Calculated properties

Compound & Case & Theory & Shortest Ga-Mo distance from the solute [Å] & Bader charge of the Ga solute [e] & Voronoi volume of the Ga solute [Å³] \\
\hline
Ga at the Σ3 (111)[1-10] symmetric tilt grain boundary in bcc Mo & most stable site, one solute atom per 0.69 nm² & r2SCAN & 2.47 & -0.49 & 15.3 \\